r²SCAN run on Ba2Ag5Ge3 in P-4m2, #115 finished: R(450 nm) = 53 %, R(550 nm) = 58 %, R(633 nm) = 57 %, R(650 nm) = 56 %
r²SCAN run on BaSr2Cd4 in Immm, #71 finished: ΔH_f = -0.34 eV atom⁻¹